Simulation summary

aqueous cleavage of the Si-Si bond of SiH2-SiH2 in the ring SiH2(SiH2)3 (a cluster model of amorphous silicon) by F⁻, 3 additional explicit H₂O, etchant at 1 mol L⁻¹, associative reaction path
functional: ωB97M-V/C-PCM//B3LYP-D4
remark: this method missed its lab check; no saddle was found, so a constrained structure stands in for it
G_rel of the 3rd TS (Si-O bond-forming step, T = 25 °C, zero at separated reactants): 29.6 kJ mol⁻¹

gas-phase reaction SiCl(CH3)3 + Si(OH)(OSiH3)3 → Si(CH3)3(OSi(OSiH3)3) + HCl, second reactant: a molecular model of a lone silanol; surface modeled: silica
functional: ωB97X-D3(BJ)
d(Si-Cl) for the reacting bond of reactant 1: 2.08 angstrom
Mayer bond order of the reacting Si-Cl bond in the first reactant: 1.09
net charge on the Si atom in reactant 1 by Hirshfeld partitioning: 0.39 e
length of the hydrogen–oxygen bond that reacts in the second reactant: 0.96 angstrom
MBO of the reacting H–O bond in reactant 2: 0.93

NH3 adsorbed on fluorinated rutile SnO2(110), with 4.7 terminal F and 4.7 bridging F per nm², coverage 0.78 per nm², intact
functional: RPA@PBEsol//r2SCAN+rVV10
remark: not checked against measurements; depends on the slab's thickness
E_ads (negative for stable adsorption): -1.10 eV

AuBe in P213, r2SCAN structure
functional: LAK + Boltzmann transport with a constant relaxation time
remark: the same calculation in r2SCAN missed its lab check on Hall coefficients for a constant mean free path; the mean Hall coefficient's sign depends on the scattering that is assumed
ordinary Hall coefficient R0 in the weak-field limit at 295 K (negative for electron-like carriers): -0.208 ×10⁻¹⁰ m³/C

a-SiO2 (4.1 Si-CH3/nm²), Zr atom (bonded to 4 Cl, and to 2 O of the surface) of intact adsorbed ZrCl4, 0.69 nm⁻² coverage
functional: r2SCAN ΔSCF on r2SCAN+rVV10 geometries
remark: not checked against measurements; one small patch, and a learned potential made the glass; at best metastable, as a reacted form is lower; less sure for a transition metal in a compound
Zr 3d5/2 binding energy shift relative to Zr bonded to 4 Cl in gas-phase ZrCl4: -1.96 eV
initial-state contribution to the zirconium 3d5/2 chemical shift from zirconium with 4 bonded chlorine neighbours in ZrCl4 vapour: -1.17 eV
core-hole screening part of the Zr 3d5/2 CLS relative to Zr coordinated to 4 Cl in an isolated ZrCl4 molecule: -0.79 eV

non-crystalline In–Ga–Zn oxide with [In]:[Ga]:[Zn] = 3:1:1, O atom (bonded to 1 In and 2 Zn; 2.95 Å from the defect) at interstitial H (charge +1; as a hydroxyl; nearest metals In at 2.6 Å, In at 2.6 Å, In at 3.0 Å, Ga at 3.2 Å and In at 3.8 Å)
functional: DFT (r2SCAN)
remark: not checked against measurements; a learned potential made the glass; without the cell's charged background, about 0.2 eV higher per unit of positive charge; with the core hole its sign may differ
ΔEB(O 1s, initial state) with respect to the pristine-film O average: -0.42 eV
initial-state contribution to the O 1s binding energy shift, referenced to the same atom with no defect present: 0.17 eV

benzaldehyde adsorbed on Mo(110), with half a layer of O in threefold hollows (2×1), molecularly adsorbed at 0.89 per nm²
functional: r2SCAN+rVV10
substrate deformation energy E_def,sub: 0.33 eV
adsorbate contribution to the deformation energy: 1.83 eV
E_int between the deformed adsorbate and surface: -3.90 eV
nonlocal correlation contribution to the adsorption energy (dispersion): -0.67 eV

clean W(110) surface, reaction Hf(OtBu)4 → C16H35HfO4* + H* (by C-H scission; Hf(OtBu)4 = tetrakis(tert-butoxo)hafnium) at a full inhibitor layer of bis(dimethylamino)dimethylsilane (bound by SiMe2(NMe2)2 → SiC4H12N* + C2H6N*; 1.3 per nm²), cell footprint 1.48 nm², gas pressure set to 10 Pa
functional: transition-state theory on optB88-vdW//r2SCAN+rVV10
remark: not checked against measurements; assumes that the H is carried off; the inhibitors move aside, over an unknown barrier; with estimated vibrations
log10 of the site-normalized net reaction rate in s⁻¹ at 150 °C, with competing channels neglected: -11.7
log10 of the site-normalized net reaction rate in s⁻¹ at 250 °C, with competing channels neglected: -10.9
log10 of the site-normalized net reaction rate in s⁻¹ at 350 °C, with competing channels neglected: -10.3

gas-phase reaction Mo(MeCp)(CO)2(NO) → Mo(MeCp)(CO)(NO) + CO
functional: ωB97M(2)//PBE0-D3(BJ)
remark: this method missed its lab check
ΔH_diss(298 K) of the bond: 208.8 kJ mol⁻¹

non-crystalline In–Ga–Zn oxide with [In]:[Ga]:[Zn] = 1:3:6, O atom (bonded to 4 Zn; 3.71 Å from the defect) at an O vacancy holding one H (charge +1; as H on metal; the missing O was bonded to 2 Ga and 2 Zn; nearest metals Ga at 1.9 Å, Zn at 2.1 Å, Zn at 2.5 Å, Ga at 3.0 Å and Zn at 3.1 Å)
functional: LAK on r2SCAN geometries
remark: such values missed their lab check; a learned potential made the glass
¹⁷O quadrupole coupling C_Q (eQV_zz/h): 2.20 MHz

electron-induced loss of a singly charged fluorine cation from gas-phase SF4 leaving neutral SF3 and 2 free electrons
functional: PBE0-D3(BJ)//ωB97X-D3(BJ)
remark: not checked against measurements
thermochemical threshold Eth(0 K): 21.31 eV

polar orthorhombic (Pca21) ZrO2 with Gd on 6.25% of the cation sites and Nb on 6.25% of the cation sites, stress-free, one quasi-random Zr28Gd2Nb2O64 cell, single domain, axis 1 the long one and 3 along the polarization as counted from fluorite
functional: DFT (r2SCAN)
remark: not checked against measurements
piezoelectric coefficient e33: -1.66 C/m2
piezoelectric coefficient e31: -2.28 C/m2
piezoelectric coefficient e32: -2.04 C/m2
piezoelectric coefficient e15: -0.34 C/m2
piezoelectric coefficient e24: 0.81 C/m2

non-crystalline In–Ga–Zn oxide with [In]:[Ga]:[Zn] = 10:1:1, Zn atom (neighbours O at 2.00, 2.02, 2.03, 2.10 and 2.17 Å; H at 1.83 Å; nearest metal Ga at 2.75 Å; 1.83 Å from the defect) at interstitial H (charge 0; as H on metal; nearest metals Zn at 1.8 Å, In at 2.4 Å, Ga at 2.7 Å, In at 3.0 Å and Ga at 3.1 Å)
functional: DFT (r2SCAN)
remark: a learned potential made the glass; this form is never the stable one in HSE06
site-projected s spin magnetisation (PAW sphere): -0.007 electrons
p-projected spin density integrated over the atomic PAW sphere: 0.000 electrons
d spin density integrated over the atom's PAW sphere: 0.053 electrons

rock-salt yttrium antimonide, cell and coordinates from the r²SCAN meta-GGA
functional: PBEsol + Boltzmann transport with a constant mean free path
remark: the same calculation in r2SCAN missed its lab check; without dispersion, so weakly bound layers or chains may lie too far apart; the mean Hall coefficient's sign depends on the scattering that is assumed
ordinary Hall coefficient R0 in the weak-field limit at 295 K (negative for electron-like carriers): -7.47 ×10⁻¹⁰ m³/C

GaN (wurtzite), Sr content 12.5% and Hf content 12.5% of cation sites, fully relaxed, single Ga36Sr6Hf6N48 SQS
functional: DFT (PBEsol)
remark: not checked against measurements
κ⊥ (static, perpendicular to c, fixed strain): 12.19
static k value along c at fixed strain: 13.72

fluorinated (111) facet of bixbyite In2O3 carrying 3.4 F per square nanometre, reaction In* + F* + Sn(acac)2(g) → In(acac)* + SnF(acac)(g) at a top In atom (originally bonded to 3 O and 3 F), lateral cell area of 1.78 nm²
functional: ωB97M-V//r2SCAN+rVV10
remark: not checked against measurements; a state may be metastable
reaction energy of ligand uptake: -0.57 eV

the gas-phase dissociative ionization e⁻ + Si(NMe2)(OEt) → Si(NMe2) + OEt⁺ (rearranged) + 2 e⁻
functional: ωB97M-V//ωB97X-D3(BJ)
remark: not checked against measurements
thermochemical threshold Eth(0 K): 10.87 eV

amorphous In-Ga mixed oxide with a molar In-to-Ga ratio of 1:2, In atom (neighbours O at 2.11, 2.15, 2.20, 2.31 and 2.63 Å; H at 1.75 Å; nearest metal Ga at 3.10 Å; 1.75 Å from the defect) at interstitial H (charge -1; as H on metal; nearest metals In at 1.8 Å, In at 2.0 Å, Ga at 2.8 Å, In at 3.0 Å and In at 3.6 Å)
functional: HSE06 on r2SCAN geometries
remark: such values missed their lab check, which had only other elements; a learned potential made the glass; usually not the lowest form at this charge; includes a lasting rearrangement of the glass; the sign means little, as η is near 1
¹¹⁵In C_Q: -384 MHz
ηQ: 0.95

gaseous SeO, name: selenium monoxide
functional: binary-encounter-Bethe (BEB) theory on Hartree-Fock orbitals with an ωB97M-V threshold
remark: not checked against measurements
⟨σ_ion v⟩ for Maxwellian electrons at kT_e = 2 eV: 1.5e-16 m³/s
⟨σ_ion v⟩ for Maxwellian electrons at kT_e = 3 eV: 1.2e-15 m³/s
⟨σ_ion v⟩ for Maxwellian electrons at kT_e = 5 eV: 7.2e-15 m³/s
⟨σ_ion v⟩ for Maxwellian electrons at kT_e = 10 eV: 3.6e-14 m³/s

Si(100)-(2×1), with one Cl on each dimer atom, etch step (*Ge)SiCl3 + *Ge-Cl → *Ge-*Ge + SiCl4(g) (SiCl4 leaving, with a neighbour's Cl; once the site has reacted with 2 Cl2; Ge in place of three of the site's Si neighbours), 1.18 nm² cell
functional: transition-state theory on HSE06-D3(BJ)//r2SCAN+rVV10
remark: r2SCAN+rVV10 missed its lab check on barriers; includes the strain of a crowded layer
base-10 logarithm of the rate constant over the barrier, in s⁻¹, at 25 °C: 5.3
base-10 logarithm of the rate constant over the barrier, in s⁻¹, at 250 °C: 8.7
base-10 logarithm of the rate constant over the barrier, in s⁻¹, at 600 °C: 10.5

non-crystalline In–Ga–Zn oxide with [In]:[Ga]:[Zn] = 5:1:3, O atom (bonded to 3 In; 3.00 Å from the defect) (the higher in coupling of 2 such) at an O vacancy (charge 0; the missing O was bonded to 3 In and 1 Zn; nearest metals Zn at 1.6 Å, In at 2.0 Å, In at 2.2 Å, In at 2.4 Å and In at 3.6 Å)
functional: HSE06 on r2SCAN geometries
remark: such values missed their lab check; a learned potential made the glass; it may ionize in a larger cell
¹⁷O quadrupole coupling C_Q (eQV_zz/h): 4.89 MHz

180° ferroelectric domain wall parallel to (010) in the polar orthorhombic (Pca2_1) phase of Zr0.875Ce0.125O2, tetragonal distortion pattern reversed across the wall, polar layers aligned, Pbca-like at the wall, single random configuration of 168 sites
functional: HSE06 on r2SCAN+rVV10 geometries
remark: not checked against measurements
domain wall formation energy per unit area: 4 mJ/m²
mean barrier for the wall to move one step, held flat (with oxygen crossing the cation plane): 268 mJ/m²

baddeleyite-type hafnia, vacancy-Ti pair (VO–TiHf), charge 0, spin 1, on the O site with 3 Hf at a mean 2.08 Å, about C1 symmetry, nucleus: Ti with 6 O at 2.04 to 2.26 Å, part of the defect and with the most spin
functional: hybrid DFT (HSE06)
remark: transition-metal guests' couplings missed their lab check; the orbital term is left out, and may be large
axial component of the ⁴⁷Ti hyperfine tensor, (A∥ − a_iso)/2: 8.65 MHz

zinc-blende GaP in F-43m, N on P's site next to a vacancy of P, in its lowest form at each charge
functional: DFT (r2SCAN)
remark: not checked against measurements
algebraically smallest eigenvalue of Pij, the elastic dipole tensor, in the -1 charge state with EF at the valence-band edge (positive if the crystal expands): -28.0 eV
second-largest principal value of the elastic dipole tensor Pij at q = -1 with the Fermi level at the valence band edge (positive sign for expansion): -26.7 eV
highest elastic dipole principal value for the defect with charge -1, Fermi level at the top of the valence band (expansion positive): -11.4 eV

GaN (wurtzite), Mg content 6.25% and Mo content 2.08% of cation sites, fully relaxed, single Ga44Mg3MoN48 SQS
functional: DFT (PBEsol)
remark: not checked against measurements
a-axis lattice parameter: 3.200 angstrom
unit-cell parameter c: 5.195 angstrom

oxygen vacancy near the HfO2/Si(001) interface, 1.1 Å into the amorphous HfO2 from interface 1, the upper (001) face of Si against HfO2, total charge +1, reaction: H in the O vacancy → the vacancy + H on a nearby anion
functional: r2SCAN + harmonic transition-state theory
remark: one path at one site in one model; only H's modes are counted; no tunnelling; not checked against measurements
H/D KIE for the forward step at 125 °C: 1.9
H/D KIE for the forward step at 400 °C: 1.6

amorphous In-Ga mixed oxide with a molar In-to-Ga ratio of 2:1, Ga atom (bonded to 4 O; 3.91 Å from the defect) at interstitial H (charge -1; as a hydroxyl; nearest metals Ga at 2.4 Å, In at 2.5 Å, Ga at 2.6 Å, In at 2.6 Å and In at 2.7 Å)
functional: DFT (r2SCAN)
remark: not checked against measurements; a learned potential made the glass; metals trap two of the electrons, and in HSE06 such forms are almost never as stable as charge +1; without the cell's charged background, about 0.2 eV higher per unit of positive charge; with the core hole its sign may differ
ΔEB(Ga 1s, initial state) with respect to the pristine-film Ga average: 0.06 eV
initial-state contribution to the Ga 1s binding energy shift, referenced to the same atom with no defect present: 0.08 eV

amorphous Ga-Zn mixed oxide with a molar Ga-to-Zn ratio of 1:5, O atom (neighbours Zn at 1.94 Å (which has 3 O), Zn at 1.97 Å (4 O), Zn at 2.05 Å (4 O), Zn at 2.14 Å (4 O); 2.52 Å from the defect) at interstitial H (charge 0; as H on metal; nearest metals Zn at 1.7 Å, Zn at 1.7 Å, Zn at 2.4 Å, Ga at 3.0 Å and Ga at 3.3 Å)
functional: LAK on r2SCAN geometries
remark: a learned potential made the glass; this form is never the stable one in HSE06
site-projected s spin magnetisation (PAW sphere): 0.005 electrons
p-projected spin density integrated over the atomic PAW sphere: 0.144 electrons

gaseous CH2FI, name: fluoroiodomethane
functional: r2SCAN-D4//ωB97X-D3(BJ)
remark: not checked against measurements
adiabatic electron affinity (AEA) with the anion as a loose complex of fragments: 1.11 eV

gallium antimonide in F-43m, no. 216, C_Sb at the ISF on the (111) plane, defect charge of -1
functional: DFT (r2SCAN)
Bader charge of C at the site nearest the fault plane: -1.39 e
d_min(C–X) at the site nearest the fault plane, X = any neighboring atom: 2.069 angstrom
QTAIM charge of C at a site remote from the fault: -1.38 e
dNN(C) far from the fault: 2.071 angstrom

bare (100) face of TiN, F atom (bonded to C, and to Ti of the surface; one of 2 alike) of intact adsorbed CF3COOH, 0.86 nm⁻² coverage
functional: PBEsol ΔSCF on r2SCAN+rVV10 geometries
remark: its lab check passed, but had no case like this; at best metastable, as a reacted form is lower
binding energy of the F 1s photoemission line (zero at the Fermi level, calibrated using one measured line): 688.92 eV

amorphous form of InGaZnO4, In atom (bonded to 6 O and 1 H; to 6 O without the defect; 2.08 Å from the defect) at an O vacancy holding one H (charge -1; as H on metal; the missing O was bonded to 2 In, 1 Ga and 1 Zn; nearest metals In at 1.6 Å, In at 2.0 Å, Zn at 2.2 Å, Ga at 3.3 Å and Ga at 3.4 Å)
functional: HSE06 on r2SCAN geometries
remark: such values missed their lab check, which had only other elements; a learned potential made the glass; metals trap two of the electrons, and in HSE06 such forms are almost never as stable as charge +1
¹¹⁵In C_Q: -152 MHz